First-principles data

| formula | symmetry | theory | result |
|---|---|---|---|
| orthorhombic MgMo2O4 | Pnma, No. 62 | r²SCAN+U | volume 10.9 Å³/atom |
| triclinic Pd13Te2(010) surface | P-1, No. 2 | BEEF-vdW, on RPBE's structures | adsorption energy of H by BEEF-vdW -0.36 eV; adsorption energy of S by BEEF-vdW -1.38 eV; adsorption energy of H less that of S by BEEF-vdW 1.03 eV |